Computed values

SiBr3Cl* dissociation to SiBr3* + Cl* over Si-terminated TiSi(210) (lattice constants b < c < a) by optB88-vdW//rev-vdW-DF2 (remark: not checked against measurements) → reaction energy (each species adsorbed separately) -1.91 eV
SiCl3I(ads) → SiCl3(ads) + I(ads) on Si-terminated Mo3Si(110) by optB88-vdW//rev-vdW-DF2 (remark: not checked against measurements; an adsorbed state has a lower form, perhaps behind a barrier) → reaction energy (each species adsorbed separately) -1.41 eV
CHC(a) → CH(a) + C(a) on the ruthenium (10-11) surface by r2SCAN+rVV10//rev-vdW-DF2 (remark: not checked against measurements) → reaction energy (each species adsorbed separately) -1.20 eV
bond scission in COH* to give OH* and C* on the C49-TiSi2(021) slab terminated by Si atoms (bulk cell with a < c < b) by optB88-vdW//rev-vdW-DF2 (remark: not checked against measurements) → reaction energy (each species adsorbed separately) -2.04 eV
the reaction RhCl(CO)2* → Rh(CO)2* + Cl* on Rh(111) by optB88-vdW//rev-vdW-DF2 (remark: this method puts whole depositions too far uphill) → reaction energy (each species adsorbed separately) -0.15 eV
a-SiCN:H (39 at.% H, Si36N22C28H54), reaction Si-N + HF → Si-F + H-N of one molecule with one Si-N bond, attack on Si (linked to 3 N, 1 C) with N leaving (linked to 1 H, 2 Si, at 118° and 128° to the breaking bond), for one representative linkage of 1.72 Å by r2SCAN+rVV10 (remark: this method missed its lab check on reaction energies; the glass is a bond-switching model) → reaction energy (from the free gas and the empty glass, negative if favourable) -0.47 eV
amorphous Ta2O5 surface with an OH density of 4.7 nm⁻², reaction [C2H5O]* + MoO2Cl2 → Cl* + [C2H5O]MoO2Cl at a full inhibitor layer of ethanol (bound by EtOH + OH* → C2H5O* + H2O; 4.7 per nm²), less one molecule per cell,, 1.27 nm² surface unit cell by r2SCAN+rVV10 (remark: not checked against measurements; in the adsorbed product the ligand only bridges to the surface; one patch of a glass that a learned potential made; the slab has a lower form) → reaction energy (from the separated reactants to the adsorbed products) -0.81 eV
N(CH3)2(a) + N2H4(a) → HN(CH3)2(a) + NH2NH(a) on a Mo(321) surface by rev-vdW-DF2 (remark: not checked against measurements) → reaction energy (each species adsorbed separately) 0.07 eV
amorphous Al2O3 with 7.2 OH per nm², reaction [C2H3O2]* + Hf(NMe2)4 → NMe2* + [C2H3O2]Hf(NMe2)3* (Hf(NMe2)4 = tetrakis(dimethylamido)hafnium) at a full inhibitor layer of acetic acid (bound by AcOH + OH* → C2H3O2* + H2O; 5.4 per nm²), less one molecule per cell,, 1.11 nm² cell by ωB97M-V//r2SCAN+rVV10 (remark: not checked against measurements; in the adsorbed product the ligand only bridges to the surface; one patch of a glass that a learned potential made; the reference layer relaxed to a lower form; the slab has a lower form) → reaction energy (from the separated reactants to the adsorbed products) -0.94 eV
model SiOCH: methylated a-SiO2, 2.8 Si-CH3 nm⁻², 1.4 OH nm⁻², reaction O-H* + SiPh(OMe)3 → O-SiPh(OMe)2* + MeOH (SiPh(OMe)3 = trimethoxy(phenyl)silane), 1.45 nm² surface unit cell by ωB97M-V//r2SCAN+rVV10 (remark: not checked against measurements; one patch of a glass that a learned potential made; the slab may have a lower form) → reaction energy (from the separated reactants to the adsorbed products) -1.09 eV, reaction energy (from the separated reactants to the separated products) -0.64 eV, reaction energy (from the separated reactants to the separated products, with the surface annealed) -0.82 eV, desorption energy of the gaseous product 0.45 eV
elementary step IrCl3* + B* → IrCl2* + BCl* on Ir(111) by r2SCAN+rVV10//rev-vdW-DF2 (remark: this method puts whole depositions too far uphill; a bond is so stretched that an adsorbate may be little more than its pieces) → reaction energy (each species adsorbed separately) -0.80 eV
F-transfer step from adsorbed SiF2(CH3)2 to the W(110) surface, SiF2(CH3)2* → SiF(CH3)2* + F* by rev-vdW-DF2 (remark: not checked against measurements) → reaction energy (each species adsorbed separately) -0.49 eV
the reaction CH3CCH* → CH2CCH* + H* on Al/Ir-terminated IrAl(110) by rev-vdW-DF2 (remark: not checked against measurements) → reaction energy (each species adsorbed separately) 0.04 eV
biaxially strained H-covered Si(001)-(2×1), ε = +1.5%, reaction H* + H* → H2(g) (recombinative desorption) with one atom from each of two neighbouring top atoms that aren't dimerised (SiH-H and SiH-H), surface cell area 2.44 nm² by HSE06-D3(BJ)//r2SCAN+rVV10 (remark: not checked against measurements) → reaction energy (to the separated products) 0.25 eV, reaction energy (to the adsorbed products, before desorption) 0.22 eV, desorption energy of the gaseous product 0.03 eV
SiCl2OCH(CH2N(CH3)2)(CH3)* → dmap* + SiCl2* on Si-terminated NiSi2(111), dmap: 1-dimethylamino-2-propoxide by rev-vdW-DF2 (remark: not checked against measurements) → reaction energy (each species adsorbed separately) 0.25 eV
reaction cyclo[CH2CHCHCHCHCH]* → C6H6* + H* on Al-terminated Al3Ti(110) by RPBE//rev-vdW-DF2 (remark: not checked against measurements) → reaction energy (each species adsorbed separately) -0.46 eV
the reaction SiH2N(C(CH3)(NCH(CH3)2))(CH(CH3)2)* → iPr-amd* + SiH2* on Co/Si-terminated CoSi(100), iPr-amd: N,N'-diisopropylacetamidinate by r2SCAN+rVV10//rev-vdW-DF2 (remark: not checked against measurements; the slab's lower magnetic state isn't used) → reaction energy (each species adsorbed separately) -0.49 eV
elementary step CH3CCH2* → CH3* + CH2C* on TiN(100) with mixed N/Ti termination by optB88-vdW//rev-vdW-DF2 (remark: not checked against measurements) → reaction energy (each species adsorbed separately) 0.81 eV
reaction Al(Me-amd)Cl* → Al(Me-amd)* + Cl* on Al-terminated θ-CuAl2(001), Me-amd: N,N'-dimethylacetamidinate by optB88-vdW//rev-vdW-DF2 (remark: this method puts whole depositions too far uphill) → reaction energy (each species adsorbed separately) 0.45 eV
surface reaction NbCl5(ads) + SiCl3(ads) → NbCl4(ads) + SiCl4(ads) on Si-terminated NbSi2(10-12) by r2SCAN+rVV10//rev-vdW-DF2 (remark: this method puts whole depositions too far uphill) → reaction energy (each species adsorbed separately) 0.37 eV
Ir(CH2CHCH2)(CO)3* -> Ir(CH2CHCH)(CO)3* + H* on IrSi(011) with Si termination, in the b < a < c setting by r2SCAN+rVV10//rev-vdW-DF2 (remark: this method puts whole depositions too far uphill) → reaction energy (each species adsorbed separately) 0.40 eV
CH3C(CH2)C(CH2)CH2(ads) → CH2C(CH2)C(CH2)CH2(ads) + H(ads) on Al-terminated RuAl(100) by rev-vdW-DF2 (remark: not checked against measurements) → reaction energy (each species adsorbed separately) -0.16 eV
elementary step Al(C2H5)2F* → Al(C2H5)F* + C2H5* on CoAl(110) with mixed Al/Co termination by RPBE//rev-vdW-DF2 (remark: this method puts whole depositions too far uphill) → reaction energy (each species adsorbed separately) -0.39 eV
reaction Ni(tmeda)Cl2* + H* → Ni(tmeda)Cl* + HCl* on Ni-terminated δ-Ni2Si(100) (axes b < a < c), tmeda: tetramethylethylenediamine by rev-vdW-DF2 (remark: this method puts whole depositions too far uphill) → reaction energy (each species adsorbed separately) -0.30 eV
clean NiAl(110) surface, reaction Hf(NMe2)4 → C8H23HfN4* + H* (by C-H scission; Hf(NMe2)4 = tetrakis(dimethylamido)hafnium) at a full inhibitor layer of aniline (bound by aniline → C6H6N* + ½ H2; 4.3 per nm²), less one molecule per cell,, 0.92 nm² surface unit cell by r2SCAN+rVV10 (remark: not checked against measurements; a product has no bond to the surface, and might desorb) → reaction energy (from the separated reactants to the adsorbed products) 0.00 eV
amorphous InGaZnO4 surface with an OH density of 6.9 nm⁻², reaction O-H* + TiCl4 → O-TiCl3* + HCl (first ligand exchange), surface cell area 1.16 nm² by RPBE//r2SCAN+rVV10 (remark: not checked against measurements; one patch of a glass that a learned potential made; other bonds change too) → reaction energy (from the separated reactants to the separated products) 0.23 eV, reaction energy (from the separated reactants to the adsorbed products, before desorption) 0.73 eV, desorption energy of the gaseous product -0.50 eV
the reaction MoOI* → MoI* + O* on Si-terminated tetragonal MoSi2(112) by rev-vdW-DF2 (remark: this method puts whole depositions too far uphill) → reaction energy (each species adsorbed separately) -0.02 eV
amorphous Si2N2O surface terminated with 1.7 NH2, 3.4 OH and 3.4 NH groups per nm², reaction NH2* + BuSH → SBu* + NH3 (BuSH = butanethiol), 1.18 nm² surface unit cell by ωB97M-V//r2SCAN+rVV10 (remark: not checked against measurements; its edge-sharing tetrahedra may be unusually reactive; one patch of a glass that a learned potential made; the slab has a lower form) → reaction energy (from the separated reactants to the separated products) -0.24 eV
Si0.5Ge0.5(100)-(2×1):H (1 H per dimer atom), reaction Si-H* + Si2H6 → Si-SiH2(SiH3)* + H2, 1.22 nm² surface unit cell by HSE06-D3(BJ)//r2SCAN+rVV10 (remark: not checked against measurements; one random arrangement of the alloy; other bonds change too) → reaction energy (from the separated reactants to the adsorbed products) -0.54 eV, reaction energy (from the separated reactants to the separated products) -0.51 eV, desorption energy of the gaseous product 0.04 eV
otherwise hydrogen-covered 4H-SiC(0001), reaction SiCl2(g) → SiCl2* (addition to dangling bonds; one Si atom bonds to the bare site) at a bare Si atom, next to an H-covered Si atom, in-plane cell area 0.98 nm² by rev-vdW-DF2//r2SCAN+rVV10 (remark: not checked against measurements) → reaction energy (from the separated reactants to the product) -1.39 eV
amorphous HfSiO4 network, reaction Hf-O + H2O → Hf-OH + H-O of one molecule with one Hf-O bond, minimum over the sampled bonds of this type by r2SCAN on r2SCAN+rVV10 geometries (remark: the same calculation in r2SCAN+rVV10 missed its lab check on reaction energies; a learned potential made the glass; the search is unsure in glasses with a metal; the attacked bond doesn't fully break) → reaction energy (from the free gas and the empty glass, negative if favourable) -1.53 eV
bare tetragonal SrTiO3(001), TiO2-ended, etch step *OH + *OH → *O + H2O(g) (H2O forming from OH and a neighbouring OH; once the site has reacted with 2 HBr), 1.21 nm² cell by ωB97M-V//r2SCAN+rVV10 (remark: not checked against measurements; the initial surface may have a lower form) → reaction energy (to the separated products) 2.22 eV, reaction energy (to the adsorbed products, before desorption) 0.86 eV